Calculated properties

According to HISS, interstitial H near the a-SiO2/a-InGaZnO4 interface (model 2) (on the a-InGaZnO4 side, 3.1 Å from interface 1, bonds: 1 O at charge +1, 1 Zn at charge -1) (remark: one site in one model; shallow levels aren't counted) has a stable charge state q for any E_F in the a-InGaZnO4 gap of 1 e. At the HISS level, Al on Ga's site with added H near the interface of amorphous Al2O3 on amorphous InGaZnO4 (6.3 Å into the amorphous InGaZnO4 from interface 1) (remark: one site in one model; shallow levels aren't counted; includes a wider rearrangement of the stack) shows a stable charge state q for any E_F in the a-InGaZnO4 gap of 1 e. According to TASK, O vacancy in the vicinity of the a-InGaZnO4/a-HfO2 interface (site in the amorphous InGaZnO4 film, 5.1 Å off interface 1, bonds to 2 gallium, 1 indium and 1 zinc) (remark: one site in one model; shallow levels aren't counted; the defect moves or rebonds away from this site; a lower structure may be missing) has a stable charge state q for any E_F in the a-InGaZnO4 gap of 2 e.